HfZrO4 [Pc, monoclinic], Si-on-Hf substitution, polar orthorhombic phase, Hf and Zr in alternate (001) planes, charge -1, C1 symmetry, local vibrational mode: the only one, mainly a stretch of O-Si / PBEsol at r2SCAN's lattice (remark: its lab check passed, but had no case like this) / harmonic frequency: 777 cm-1
substitutional Cl at an inner S site in a freestanding TiS3 monolayer / rev-vdW-DF2 / most stable charge state for E_F at midgap: 1 e
single Zr adatom at a close-packed step of Rh(100) / transition-state theory on RPBE with PBEsol's prefactor (remark: the same calculation in r2SCAN+rVV10 missed its lab check on barriers; the prefactor is assumed, and may be tenfold off) / frequency per pathway of exchange descent at the step edge at 25 °C: 0.12 s⁻¹ / frequency per pathway of exchange descent at the step edge at 100 °C: 57 s⁻¹ / frequency per pathway of exchange descent at the step edge at 250 °C: 61000 s⁻¹ / frequency per pathway of exchange descent at the step edge at 400 °C: 2.9e+06 s⁻¹
ScAl [Pm-3m, cubic], Cd-on-Al substitution / r2SCAN (remark: not checked against measurements) / dissolution energy of Cd with elemental bulk Cd and Al as reference states: 0.33 eV
pristine m-WO3(001) surface, band of the Mo-Cl stretch of Cl bonded to Mo (mixed with the W-O stretch of O bonded to Mo and W; one mode per cell) at the reacting site after the step MoO2Cl2 → MoO2Cl* + Cl*, 1.1 nm² cell / PBEsol (remark: such values missed their lab check in r2SCAN+rVV10; the product may have lower forms) / harmonic vibrational frequency: 468 cm-1
the aqueous cleavage of the Sn-O bond of SnF3-OSn(OH)3 (a cluster model of SnO2) by HF, 3 further explicit waters, etchant at 1 mol/L, a path on which the metal first binds the new group / B3LYP-D4/C-PCM (remark: this method missed its lab check; the metal has fewer neighbors than in many solids, so may react far more easily than its film; the metal may hold too few waters; ωB97M-V's barriers on metals are below measured ones; forms with a further bridge, which can be much lower, were left out) / free-energy increase ΔG at 25 °C between the two states identified by ωB97M-V as setting the barrier: 71.4 kJ mol⁻¹
zinc blende BP, Mn-on-B substitution / r2SCAN with HSE06 band edges (remark: less sure for a partly filled d or f shell; a charge may not be stable; this method missed its lab check) / acceptor ionization energy (0/−1): 1.89 eV / transition level ε(0/−1) measured down from the CBM: 0.08 eV
amorphous Ga-Zn oxide (Ga:Zn = 1:1), H atom (neighbours Ga at 1.56 Å (which has 3 O), Zn at 2.09 Å (4 O); nearest O at 2.52 and 2.67 Å) at interstitial H (charge -1; as H on metal; nearest metals Ga at 1.6 Å, Zn at 2.1 Å, Ga at 2.9 Å, Zn at 3.0 Å and Zn at 3.3 Å) / r2SCAN (remark: such values missed their lab check, which had only other elements; a learned potential made the glass; usually not the lowest form at this charge) / ²H C_Q: 0.082 MHz / EFG asymmetry parameter η: 0.06
quartz (SiO2) [P3221, trigonal], As-on-Si substitution neighboring a Mg-on-Si substitution, in its lowest form at each charge / HSE06 (remark: the supercell may bias an open shell's anisotropy; not checked against measurements) / slope of the defect formation energy versus biaxial strain in the (001) plane (tensile positive) for charge state 0: -112 meV/% / rate of change of the formation energy with uniaxial-stress tensile strain along [100], q = 0, lowest value over orientations: -99 meV/% / maximum ∂E_form/∂ε over orientations, uniaxial tension along [100] with lateral relaxation, charge state 0: 11 meV/%
ligand redistribution AlH2(C2H5)(g) + BH3(g) → AlH3(g) + BH2CH2CH3(g) / ωB97X-D3(BJ) / change in entropy from reactants to products at 298 K and 1 bar: 2.8 J/(mol K) / change in zero-point energy on reaction: -0.7 kJ mol⁻¹
Ta4N5 [I4/m, tetragonal], Bi-on-Ta substitution / PBEsol on r2SCAN geometries (remark: not checked against measurements) / dissolution energy of Bi with elemental bulk Bi and Ta as reference states: 7.78 eV
reaction Pt(CH3)3Cp(g) → Pt(s) + 4 C2H2(g) + 3 H2(g) / ωB97M-V with measured sublimation enthalpies (remark: this method missed its lab check) / Δ_rH(298 K): 7.14 eV
solid Fe(C9H12Br)2 (C9H12Br has SMILES CC(C)(C)[c-]1ccc(Br)c1), molecular crystal, space group P21/c, 4 formula units per primitive cell / rev-vdW-DF2 / mean r(Fe–C): 2.038 Å / min. intermol. C-H dist.: 2.69 Å / min. intermol. Br-H dist.: 2.89 Å / closest intermolecular H···H contact: 2.25 Å
the reactant complex of the gas-phase protolysis RuClF(CO)3 + HF → RuF2(CO)3 + HCl, singlet / PW6B95-D3(BJ)//ωB97X-D3(BJ) (remark: not checked against measurements) / enthalpy change from the free reactants at 298 K: -80.6 kJ mol⁻¹
one Ta atom on free-standing monolayer h-BN with a single B vacancy, at 2% biaxial tension / HSE06+rVV10 on r2SCAN+rVV10 geometries (remark: not checked against measurements; assumes that the spin changes freely; leaving the opening costs more) / permeation barrier across the sheet, referenced to the landing site: 0.64 eV
pre-reaction complex for the gas-phase abstraction reaction GaF3 + GeH3 → GaF2 + GeH3F, doublet / ωB97X-D3(BJ) / Ga–F separation for the bond that undergoes scission in the reaction: 1.75 Å / Ga-F Mayer bond order (bond broken by the reaction): 0.99 / r_Ge–F (bond formed during the reaction): 3.40 Å / MBO of the Ge–F bond that forms in the reaction: 0.03
cubic Y2O3, Al-on-Y substitution neighboring a N-on-O substitution, charge +3, C1 symmetry / r2SCAN / average N–O bond length over 2 bonds to the defect N: 1.493 Å / average Al–O bond length over 3 bonds to the defect Al: 1.773 Å / net spin magnetic moment: 0 μB
inward H diffusion at Ru(10-11), 1.5 H atoms/nm², from its most stable site on the surface to that up to 2.15 Å deep / r2SCAN+rVV10 on rescaled rev-vdW-DF2 geometries (remark: the same calculation in rev-vdW-DF2 missed its lab check) / overall electronic energy barrier (w/o ZPVE): 1.64 eV
Ti(N(CH3)2)2Cl2 adsorbed on Si-terminated C54-TiSi2(111) precovered with 8.8 Si per nm², 1.36 nm² cell / RPBE//rev-vdW-DF2 (remark: the same calculation in rev-vdW-DF2 missed its lab check on clean surfaces; it binds differently on the clean surface) / change in adsorbate binding energy from the clean surface (positive = weakened, negative = strengthened): 0.66 eV
CoAl [Pm-3m], in uniaxial strain normal to (110), lateral lattice held / r2SCAN (remark: run without spin, though a magnetic state lies lower at the highest stress) / true tensile stress σ at ε = 1.2%: 4.63 GPa / true tensile stress σ at ε = 3%: 11.0 GPa / true tensile stress σ at ε = 6%: 19.8 GPa / true tensile stress σ at ε = 9%: 26.7 GPa / true tensile stress σ at ε = 12%: 31.9 GPa
a-InGaZnO (In:Ga:Zn = 1:3:6), 15 O atoms (those within 4 Å of the defect) at an O vacancy holding one H (charge -1; as H on metal; the missing O was bonded to 1 Ga and 3 Zn; nearest metals Zn at 1.5 Å, Ga at 1.7 Å, Zn at 2.0 Å, Zn at 2.3 Å and Ga at 3.4 Å) / r2SCAN (remark: not checked against measurements; a learned potential made the glass; metals trap two of the electrons, and in HSE06 such forms are almost never as stable as charge +1; without the cell's charged background, about 0.2 eV higher per unit of positive charge) / site-averaged initial-state O 1s CLBE shift relative to the same sites without the defect: -0.19 eV
(100) LiF, ligand transfer F* + SiCl3(CH3) → Cl* + SiFCl2(CH3), which hands Cl to a top Li atom (originally bonded to 5 F), 1.18 nm² cell / transition-state theory on HSE06-D3(BJ)//r2SCAN+rVV10 (remark: r2SCAN+rVV10 missed its lab check on barriers; a lower path may exist; the products lie above the transition state) / lg(r/s⁻¹) per free surface site at 150 °C, starting from the gas at a pressure of 1 Torr: -3.3 / lg(r/s⁻¹) per free surface site at 250 °C, starting from the gas at a pressure of 1 Torr: -2.4 / lg(r/s⁻¹) per free surface site at 350 °C, starting from the gas at a pressure of 1 Torr: -1.8 / log10 of the surface reaction rate constant in s⁻¹ at 150 °C, from the adsorbed state: 1.2 / log10 of the surface reaction rate constant in s⁻¹ at 250 °C, from the adsorbed state: 3.3 / log10 of the surface reaction rate constant in s⁻¹ at 350 °C, from the adsorbed state: 4.8
amorphous Ga-Zn oxide (Ga:Zn = 5:1), Ga atom (bonded to 5 O at 1.85 to 2.22 Å), defect-free, quenched sample 5 / r2SCAN (remark: such values missed their lab check; a learned potential made the glass) / ⁷¹Ga quadrupolar coupling constant C_Q: 22.4 MHz / EFG asymmetry parameter η: 0.70
near-interface N_O in an a-Al2O3/a-InGaZnO4 stack, 0.2 Å into the amorphous InGaZnO4 from interface 1 / HSE06 (remark: one site in one model; shallow levels aren't counted; includes a wider rearrangement of the stack; its depth differs with its charge) / equilibrium trap charge state with E_F at E_v of a-InGaZnO4: 7 e